PBEsol gives 1T'-TaTe2 (crystal structure from r²SCAN, cell edges b, c, a in order of increasing length) (remark: without dispersion, so weakly bound layers or chains may lie too far apart) an average carrier speed at the Fermi level of 3.86 ×10⁵ m/s.